{"formula": "Ge(001)-(2×1)-Cl surface", "case": "reaction AsH3(g) + Cl* → AsH2* + HCl(g) (exchange with a surface group; the two bonds swap partners) at a surface Sn atom next to Ge, 2.56 nm² supercell", "xc": "transition-state theory on RPBE//r2SCAN+rVV10", "remark": "not checked against measurements", "lg(r/s⁻¹) per free surface site, gas → TS, 1 Torr, 300 °C": -11.2, "lg(r/s⁻¹) per free surface site, gas → TS, 1 Torr, 400 °C": -9.2, "lg(r/s⁻¹) per free surface site, gas → TS, 1 Torr, 500 °C": -7.7}
{"formula": "α-cristobalite SiO2(101) with 4.9 single silanols per nm²", "case": "reaction O-SiHCl2* + H2O → O-SiCl2(OH)* + H2 (co-reactant's ligand exchange; following O-H* + SiHCl3 → O-SiHCl2* + HCl; the grafted Si is bonded to one O of the surface), 1.63 nm² cell", "xc": "transition-state theory on HSE06-D3(BJ)//r2SCAN+rVV10 with a ωB97M-V cluster correction", "remark": "r2SCAN+rVV10 missed its lab check on barriers", "log_10 r for barrier crossing from the gas phase (r in s⁻¹ per unoccupied site, p = 1 Torr, T = 100 °C)": -9.6, "log_10 r for barrier crossing from the gas phase (r in s⁻¹ per unoccupied site, p = 1 Torr, T = 200 °C)": -7.5, "log_10 r for barrier crossing from the gas phase (r in s⁻¹ per unoccupied site, p = 1 Torr, T = 300 °C)": -6.1, "log_10 r for barrier crossing from the gas phase (r in s⁻¹ per unoccupied site, p = 1 Torr, T = 400 °C)": -5.1, "decadic logarithm of the unimolecular rate constant (s⁻¹) for reaction of the adsorbed complex at 100 °C": -7.5, "decadic logarithm of the unimolecular rate constant (s⁻¹) for reaction of the adsorbed complex at 200 °C": -3.6}
{"formula": "hydrogen-covered InN(0001)", "case": "reaction In(CH3)3(g) + H* → In(CH3)2* + CH4(g) (exchange with a surface group; the molecule's C atom bonds to the surface group's H atom, and the rest of the molecule stays on the surface) at a surface In atom, θ_H = 0.75 ML, cell area 1.30 nm²", "xc": "transition-state theory on HSE06-D3(BJ)//r2SCAN+rVV10", "remark": "not checked against measurements; a carrier lies partly on the slab's underside; other bonds change too", "lg(r/s⁻¹) per free surface site, gas → TS, 1 Torr, 400 °C": -0.6, "lg(r/s⁻¹) per free surface site, gas → TS, 1 Torr, 550 °C": -0.5, "lg(r/s⁻¹) per free surface site, gas → TS, 1 Torr, 700 °C": -0.4}
{"formula": "β-phase Si3N4 (0001) surface functionalized with NH2 at 6.0 groups/nm² and NH at 6.0 groups/nm²", "case": "etch step (*N)2(*NH)SiCl + Cl2(g) → (*N)(*NH)SiCl2 + *NCl (Cl2 breaking the Si-N back bond (to *N)), cell area 1.50 nm²", "xc": "transition-state theory on HSE06-D3(BJ)//r2SCAN+rVV10 with a ωB97M-V cluster correction", "remark": "r2SCAN+rVV10 missed its lab check on barriers; a lower path may exist", "common logarithm of the rate in s⁻¹ per empty site for crossing the barrier from the gas at 1 Torr and 25 °C": -51.0, "common logarithm of the rate in s⁻¹ per empty site for crossing the barrier from the gas at 1 Torr and 250 °C": -28.5, "common logarithm of the rate in s⁻¹ per empty site for crossing the barrier from the gas at 1 Torr and 600 °C": -16.3, "decadic logarithm of the barrier-crossing rate constant in s⁻¹ from the adsorbed state at 25 °C": -48.0, "decadic logarithm of the barrier-crossing rate constant in s⁻¹ from the adsorbed state at 250 °C": -22.2, "decadic logarithm of the barrier-crossing rate constant in s⁻¹ from the adsorbed state at 600 °C": -8.5}